First-principles data

An O atom (bonded to 2 In and 1 Ga at 1.83 to 2.14 Å) in a-InGaZnO4 at a low density of 4.75 g/cm³ (defect-free, melt-quenched sample 2) was studied in LAK on r2SCAN geometries (remark: such values missed their lab check; a learned potential made the glass), where its ¹⁷O QCC (C_Q) equals 4.50 MHz.